Calculated properties

Crystal  Functional  Remark  Result
non-crystalline Si0.75Al0.25O1.875  r2SCAN+rVV10  a learned potential made the glass  harmonic lattice specific heat C_V at 100 K 0.266 kJ/(kg K); harmonic lattice specific heat C_V at 150 K 0.420 kJ/(kg K); harmonic lattice specific heat C_V at 200 K 0.549 kJ/(kg K); harmonic lattice specific heat C_V at 250 K 0.658 kJ/(kg K); harmonic lattice specific heat C_V at 300 K 0.748 kJ/(kg K); harmonic lattice specific heat C_V at 400 K 0.886 kJ/(kg K)
non-crystalline Ge19S32Se49  r2SCAN+rVV10  a learned potential made the glass  harmonic lattice specific heat C_V at 500 K 0.385 kJ/(kg K); harmonic lattice specific heat C_V at 600 K 0.389 kJ/(kg K)
amorphous Ge29Se46S25  r2SCAN+rVV10  a learned potential made the glass  harmonic lattice specific heat C_V at 500 K 0.369 kJ/(kg K); harmonic lattice specific heat C_V at 600 K 0.373 kJ/(kg K)
non-crystalline S84Sb16  r2SCAN+rVV10  a learned potential made the glass  harmonic lattice specific heat C_V at 100 K 0.300 kJ/(kg K); harmonic lattice specific heat C_V at 150 K 0.379 kJ/(kg K); harmonic lattice specific heat C_V at 200 K 0.429 kJ/(kg K); harmonic lattice specific heat C_V at 250 K 0.460 kJ/(kg K); harmonic lattice specific heat C_V at 300 K 0.480 kJ/(kg K); harmonic lattice specific heat C_V at 400 K 0.502 kJ/(kg K)